Simulation summary

r2SCAN+SOC gives CaLaZn(100) in I4mm, No. 107 (5.4 Å thin film) a calculated VBM–CBM gap of 0.00 eV.
hybrid DFT (HSE06) gives ordered Ba₀.₅Sr₀.₅Si₂ in P2/m, No. 10 a calculated VBM–CBM gap of 0.00 eV.